r2SCAN predicts that orthorhombic YMg₂Sn₂ intermetallic in Cmcm, no. 63 has an intensity reflection coefficient at 450 nm of 61 %, an intensity reflection coefficient at 550 nm of 61 %, an intensity reflection coefficient at 633 nm of 60 % and an intensity reflection coefficient at 650 nm of 60 %.